Calculated properties

transition-state theory on ωB97M-V//r2SCAN+rVV10 gives the reaction OH* + Hhfac → hfac* + H2O (Hhfac = hexafluoroacetylacetone (enol)) on amorphous SiO2 with 4.1 OH/nm² (at a gas pressure of 10 Pa, in a 1.45 nm² simulation cell) (remark: r2SCAN+rVV10 missed its lab check on sticking probabilities; one patch of a glass that a learned potential made; the slab has a lower form) a log10 of the net rate per site in s⁻¹, ignoring competing reactions (150 °C) of -7.9, a log10 of the net rate per site in s⁻¹, ignoring competing reactions (250 °C) of -7.1, a log10 of the net rate per site in s⁻¹, ignoring competing reactions (350 °C) of -6.5 and a log10 of the net rate per site in s⁻¹, ignoring competing reactions (450 °C) of -6.1.
transition-state theory on rev-vdW-DF2//r2SCAN+rVV10 predicts that the reaction [C6H5N]H* + RuCp2 → [C6H5N]Ru(C5H5)* + CpH (RuCp2 = bis(cyclopentadienyl)ruthenium) at a full inhibitor layer of aniline (bound by aniline → C6H6N* + ½ H2; 1.9 per nm²) on bare Ru(0001) (1.57 nm² cell, gas at 10 Pa) (remark: not checked against measurements; with estimated vibrations) has a log10 of the net rate per site in s⁻¹, ignoring competing reactions (150 °C) of -19.0, a log10 of the net rate per site in s⁻¹, ignoring competing reactions (250 °C) of -15.4 and a log10 of the net rate per site in s⁻¹, ignoring competing reactions (350 °C) of -13.0.
transition-state theory on r2SCAN+rVV10 gives the reaction Mo(PhEt)2 → Mo(PhEt)* + PhEt (Mo(PhEt)2 = bis(ethylbenzene)molybdenum) at a full inhibitor layer of butanal (bound by butanal → C4H8O*; 0.9 per nm²) on amorphous Si3N4 with 4.3 NH2 and 4.3 NH per nm² (1.16 nm² cell, gas at 10 Pa) (remark: not checked against measurements; crowded by its periodic images; from a constrained structure, not a true saddle; its edge-sharing tetrahedra may be unusually reactive; one patch of a glass that a learned potential made; the separated products may be too high; the slab has a lower form; with estimated vibrations) a log10 of the net rate per site in s⁻¹, ignoring competing reactions (150 °C) of -13.5, a log10 of the net rate per site in s⁻¹, ignoring competing reactions (250 °C) of -10.3 and a log10 of the net rate per site in s⁻¹, ignoring competing reactions (350 °C) of -8.2.
transition-state theory on ωB97M-V//r2SCAN+rVV10 predicts that the reaction C4H12NSi* + H2 → C4H13NSi + H* at a full inhibitor layer of bis(dimethylamino)dimethylsilane (bound by SiMe2(NMe2)2 + H* → SiC4H12N* + C2H7N; 1.7 per nm²) on amorphous HfO2 with 6.7 OH/nm² (at a gas pressure of 10 Pa, in a 1.19 nm² simulation cell) (remark: r2SCAN+rVV10 missed its lab check on layers' densities and losses; from a constrained structure, not a true saddle; one patch of a glass that a learned potential made; with estimated vibrations) has a log10 of the net rate per site in s⁻¹, ignoring competing reactions (150 °C) of -31.4, a log10 of the net rate per site in s⁻¹, ignoring competing reactions (250 °C) of -25.1, a log10 of the net rate per site in s⁻¹, ignoring competing reactions (350 °C) of -20.7 and a log10 of the net rate per site in s⁻¹, ignoring competing reactions (450 °C) of -17.6.